When trigonal Ir2 Mo3 V4 [No. 164] (under 8 GPa) is calculated with DFT-PBEsol, the volume is 13 A^3/atom. When rhombohedral Bi1 La1 Mg2 O6 [No. 146] (R3 ordering, 50% unlike pairs) is calculated with hybrid DFT (HSE06), the volume is 13 A^3/atom.